First-principles data

Crystal  Symmetry  System  Functional  Result
ZrMnGa5  P4/mmm  Al substituting for Ga (12-fold site), 1 in 20  PBEsol+DMFT  largest persistent d-electron local moment in the paramagnet 1.097 μ_B; maximum instantaneous local moment of a d shell 2.175 μ_B
Pt₂Co₃Ni₂Al₇  P2/m, no. 10  -  r²SCAN  ρ_calc 8.311 g cm⁻³; mean nearest-neighbour distance 2.493 Å; lattice constant a 6.462 Å; b 2.986 Å; c-axis lattice parameter 9.133 Å; lattice angle β of the conventional cell 98.06 deg